Computed values

crystal  method  remark  result
gas-phase reaction La(OtBu)3 + H2O → La(OH)(OtBu)2 + tBuOH  PBE0-D3(BJ)  not checked against measurements; the saddle lies below the separated products; the reactants first form a complex; the barrier from the reactants' complex may be much higher  activation enthalpy at 298 K (one step, from separated reactants) -65.0 kJ/mol; activation entropy at 298 K and 1 bar (one step, from separated reactants) -149 J/(mol K)
gas-phase reaction WBr6 + H2O → WBr5(OH) + HBr  CCSD(T)//PBE0-D3(BJ)  not checked against measurements; the barrier from the reactants' complex may be much higher  activation enthalpy at 298 K (one step, from separated reactants) 80.0 kJ/mol
the gas-phase silylation MoH2Cp2 + Si2H6 → MoH(SiH3)Cp2 + SiH4  r2SCAN-D4//ωB97X-D3(BJ)  not checked against measurements; a lower saddle may exist  activation enthalpy at 298 K (from separated reactants, singlet path) 160.0 kJ/mol
gas-phase reaction MgH2 + NH3 → MgH(NH2) + H2  CCSD(T)//PBE0-D3(BJ)  not checked against measurements; the barrier from the reactants' complex may be much higher  activation enthalpy at 298 K (one step, from separated reactants) 11.3 kJ/mol
gas-phase reaction GeBr4 + H2S → GeBr3(SH) + HBr  r2SCAN-D4//PBE0-D3(BJ)  not checked against measurements; the barrier from the reactants' complex may be much higher  activation enthalpy at 298 K (one step, from separated reactants) 108.0 kJ/mol
gas-phase reaction SiCl4 + HF → SiFCl3 + HCl  CCSD(T)//PBE0-D3(BJ)  not checked against measurements; the barrier from the reactants' complex may be much higher  activation enthalpy at 298 K (one step, from separated reactants) 132.2 kJ/mol
the gas-phase reaction Ti(NEtMe)4 + HF → TiF(NEtMe)3 + HNEtMe  PBE0-D3(BJ)  not checked against measurements; the reactants first form a complex; the barrier from the reactants' complex may be much higher  activation enthalpy at 298 K (one step, from separated reactants) -43.4 kJ/mol; activation entropy at 298 K and 1 bar (one step, from separated reactants) -170 J/(mol K)
insertion channel of the gas-phase SiCl2 + WOF4 reaction leading to WO(SiCl2F)F3  PW6B95-D3(BJ)//ωB97X-D3(BJ)  the same calculation in ωB97M-V missed its lab check on activation energies  activation enthalpy at 298 K (from separated reactants, singlet path) -18.1 kJ/mol
the gas-phase protolysis SiHCl3 + HN(CH3)2 → SiCl3N(CH3)2 + H2  PBE0-D3(BJ)//ωB97X-D3(BJ)  the same calculation in ωB97M-V missed its lab check on activation energies  activation enthalpy at 298 K (from separated reactants, singlet path) 107.3 kJ/mol
gas-phase oxidative-addition pathway from Pt(CH3)2(CO) + NH3 to PtH(CH3)2(NH2)(CO)  PW6B95-D3(BJ)//ωB97X-D3(BJ)  the same calculation in ωB97M-V missed its lab check on activation energies  activation enthalpy at 298 K (from separated reactants, singlet path) 104.9 kJ/mol
gas-phase reaction AlMe2(StBu) → AlMe2(SH) + Me2C=CH2  ωB97M(2)//PBE0-D3(BJ)  not checked against measurements  activation enthalpy at 298 K (one step) 241.7 kJ/mol
gas-phase reaction SiMe2(OMe)2 + NH3 → SiMe2(NH2)(OMe) + MeOH  ωB97M-V//PBE0-D3(BJ)  not checked against measurements; the barrier from the reactants' complex may be much higher  activation enthalpy at 298 K (one step, from separated reactants) 128.8 kJ/mol; Gibbs energy of activation at 298 K and 1 bar (one step, from separated reactants) 176 kJ/mol; Gibbs energy of activation at 500 K and 1 bar (one step, from separated reactants) 208 kJ/mol; Gibbs energy of activation at 700 K and 1 bar (one step, from separated reactants) 239 kJ/mol